Calculated properties

1. amorphous Si$_{0.35}$Ti$_{0.07}$Te$_{0.58}$O$_2$: r2SCAN+rVV10 (remark: a learned potential made the glass) density 4.402 g/cm³, Young's modulus 54.2 GPa, mean coordination of the cations 4.14, mean bond length 1.845 Å, formation energy -1.88 eV/atom
2. amorphous Zn$_{0.56}$Ga$_{0.29}$W$_{0.15}$O$_{1.445}$: r2SCAN meta-GGA (remark: a learned potential made the glass) static dielectric constant 13.7